| crystal | case | functional | remark | increase in resistance-area product over the clean boundary [fΩ m²] | area-normalized resistance [fΩ m²] | mean electron reflection probability for incidence from the (-5 -3 4) grain [%] | mean electron reflection probability for incidence from the (-3 2 1) grain [%] | Landauer G/A [×10¹⁵ S/m²] |
|---|---|---|---|---|---|---|---|---|
| N at the asymmetric 31° grain boundary (-5 -3 4)/(-3 2 1) in θ-CuAl2 | lowest arrangement found, 3.63 solute atoms per nm² | r2SCAN + Landauer transport | this method missed its lab check on pure metals' clean boundaries; the solute changed the boundary's structure | 0.275 | 1.27 | 55.4 | 54.0 | 0.4292 |